Calculated properties

compound & symmetry & system & theory & remark & result \\
\hline
Hf$_2$Cd & I4/mmm, tetragonal & structure optimized with r2SCAN & r²SCAN with spin–orbit coupling & - & ballistic-limit conductance per cross-sectional area, current crossing the (001) plane 0.340 ×10¹⁵ S/m²; ballistic-limit conductance per cross-sectional area, current crossing the (100) plane 0.418 ×10¹⁵ S/m²; ballistic-limit conductance per cross-sectional area, current crossing the (110) plane 0.468 ×10¹⁵ S/m²; ballistic-limit conductance per cross-sectional area, current crossing the (101) plane 0.419 ×10¹⁵ S/m²; ballistic-limit conductance per cross-sectional area, current crossing the (111) plane 0.468 ×10¹⁵ S/m² \\
gas-phase dissociative ionization e⁻ + Rh(MeCp)(C2H4)2 → Rh(C2H4)2⁺ + MeCp + 2 e⁻ & - & - & ωB97M-V//ωB97X-D3(BJ) & not checked against measurements; a ground state's spin is unsure & thermochemical threshold at 0 K 10.27 eV \\
K2SrIn7 & Cmcm & r2SCAN structure, axes a < b < c & r²SCAN & - & ballistic-limit conductance per cross-sectional area, current crossing the (001) plane 0.147 ×10¹⁵ S/m²; ballistic-limit conductance per cross-sectional area, current crossing the (100) plane 0.201 ×10¹⁵ S/m²; ballistic-limit conductance per cross-sectional area, current crossing the (010) plane 0.160 ×10¹⁵ S/m²; ballistic-limit conductance per cross-sectional area, current crossing the (110) plane 0.196 ×10¹⁵ S/m²; ballistic-limit conductance per cross-sectional area, current crossing the (101) plane 0.200 ×10¹⁵ S/m²; ballistic-limit conductance per cross-sectional area, current crossing the (011) plane 0.167 ×10¹⁵ S/m² \\
tausonite (SrTiO$_3$) & - & Y dopant on a Ti site & DD-RSH-CAM & a lower state may be missing; this method missed its lab check on levels & luminescence band width at room temperature for capture of an electron by the defect with charge 0 0.75 eV \\
HfO$_2$ in the tetragonal P42/nmc structure with Sb replacing 18.8% of the cations, charge-balanced by vacancies on 4.69% of the O sites & - & unstressed, disorder represented by a single Hf$_{26}$Sb$_6$O$_{61}$ quasirandom cell & r²SCAN+rVV10 & the tetragonal cell is distorted, and is tetragonal only on average & CN_eff(Sb) 3.8; average bond length l$_{av}$ of Sb 2.084 Å; CN_eff(Hf) 6.4; average bond length l$_{av}$ of Hf 2.127 Å; CN_eff(O) 3.2; average bond length l$_{av}$ of O 2.124 Å \\
Ru(0001) with a quarter monolayer of atomic oxygen adsorbed at hcp hollows in a (2×2) arrangement & - & F atom (bonded to C; one of 3 alike) of intact adsorbed CF3COOH, adsorbate coverage of 0.99 per nm² & r²SCAN ΔSCF on r²SCAN+rVV10 geometries & its lab check passed, but had no case like this; a charge-transfer final state, so the main line may lie higher & E$_B$(F 1s) (E$_F$ = 0, calibrated to one experimental line) 688.06 eV \\
gaseous NiBr(NH2) & - & name: amidobromonickel & ωB97M-V without VV10//ωB97X-D3(BJ) & - & μ$_{tot}$ 3.65 D \\
aqueous equilibrium [Ce(H2O)9]⁴⁺ + H2PO4⁻ ⇌ [Ce(H2PO4)(H2O)8]³⁺ + H2O & - & ligand, in any protonation state: phosphate & LC-ωPBE-D3(BJ)/SMD//B3LYP-D4 with no outer waters & the same calculation in ωB97M-V/SMD missed its lab check; the method's mean absolute error on like measurements is 8.8 log units & log10 of the complex formation constant at 25 °C 12.0 \\
In-Ga-O in the amorphous phase (In:Ga at. ratio 1:1) & - & nearest metal to an H on metal at interstitial H (charge -1) & HSE06 ΔSCF on r²SCAN geometries & not checked against measurements; a learned potential made the glass; without the cell's charged background, about 0.2 eV higher per unit of positive charge; some sites include a lasting rearrangement of the glass; most sites probably have a lower form & site-averaged Ga 2p CLS (10 Ga sites, site BE minus mean Ga BE in the defect-free film) -0.32 eV; ΔE$_B$(Ga 2p) relative to the Ga average in the defect-free film (minimum of 10 Ga sites) -0.66 eV; shift in Ga 2p core-electron binding energy (ΔCEBE) from the Ga average of the film without defects, maximum of 10 gallium sites -0.07 eV; mean Ga 2p binding-energy shift of the 4 sites coordinated by 3 O and 1 H, referenced to the mean for Ga in the defect-free film -0.23 eV; mean Ga 2p binding-energy shift of the 5 sites coordinated by 4 O and 1 H, referenced to the mean for Ga in the defect-free film -0.38 eV; site-averaged In 3d CLS (6 In sites, site BE minus mean In BE in the defect-free film) -0.26 eV \\
Mo impurity at the Σ9 (114)[1$\bar{1}$0] symmetric tilt grain boundary in body-centered cubic W & - & one solute per 0.85 nm² of boundary area & GGA-PBEsol & only its sign in r2SCAN was checked against measurements & Δ(2γ_int) per solute atom in the Rice-Wang model, solute at its most stable site on either fracture surface (negative = embrittling) -0.30 eV \\
a-Si$_3$N$_4$ & - & reaction Si-N + HF → Si-F + H-N of one molecule with one Si-N bond, single 1.78 Å bond picked for low TS energy, attacked Si 4-fold coordinated by N, leaving N 3-fold coordinated by Si with its other bonds at 116° and 125° to this one & r²SCAN on r²SCAN+rVV10 geometries & barely checked against measurements; a learned potential made the glass; probably about 0.2 eV too low, to judge by coupled cluster on molecules; next to no barrier is left with zero-point energy; the attacked bond doesn't fully break & activation energy relative to the molecule's lowest-energy state next to the bond 0.08 eV \\
two-atom system of uncharged Zn and Cd in free space & - & lowest electronic state found, classical scattering, repulsive part of the potential, vs. center-of-mass energy & scalar-relativistic ωB97M-V & not checked against measurements & momentum-transport cross section for collisions at 100 eV 4.46 Å²; momentum-transport cross section for collisions at 300 eV 2.82 Å²; momentum-transport cross section for collisions at 1000 eV 1.51 Å²; momentum-transport cross section for collisions at 3000 eV 0.808 Å² \\
one O atom on ML h-BN (freestanding, no defects) & - & - & HSE06-D3(BJ) on r²SCAN+rVV10 geometries & r2SCAN+rVV10 missed the one such barrier measured; bonds of the sheet break open; partly strain, at r2SCAN+rVV10's lattice constant & energy of the membrane-crossing transition state relative to the separated atom and sheet 2.33 eV; energy relative to ½ O2 (at the transition state for passing through) 5.01 eV \\
wurtzite AlN with Ca on 25% of the cation sites and Zr on 25% of the cation sites & - & stress-free, one quasi-random Al24Ca12Zr12N48 cell & r²SCAN+rVV10 & this method missed its lab check & high-frequency dielectric constant perpendicular to the c axis 5.42; ε$_{zz}$^∞ (z ∥ c) 5.59 \\
MoOCl$_4$ on Si-terminated tetragonal MoSi$_2$(112) & - & - & r²SCAN+rVV10//rev-vdW-DF2 & the same calculation in rev-vdW-DF2 missed its lab check on binding energies; the surface itself rearranges & adsorption Gibbs free energy ΔG$_{ads}$(T, p) at T = 200 °C and p = 10 Pa, harmonic approximation -1.93 eV; adsorption Gibbs free energy ΔG$_{ads}$(T, p) at T = 300 °C and p = 10 Pa, harmonic approximation -1.66 eV; adsorption Gibbs free energy ΔG$_{ads}$(T, p) at T = 400 °C and p = 10 Pa, harmonic approximation -1.40 eV \\
hydroxyl-terminated α-Al$_2$O$_3$(0001) (bridging OH, 15.3 nm⁻²) & - & ordered monolayer of the aminosilane C16H21NSi (O-H* + R-SiMe2(NMe2) → O-SiMe2R* + HNMe2, R = biphenyl-4-yl), coverage 3.41 molecules nm⁻², 2 per surface cell & rev-vdW-DF2 & this kind of calculation missed its lab check; such tilts were far too large; includes a rearrangement of the surface & average angle between the molecular tails and the surface normal 28.5 degrees \\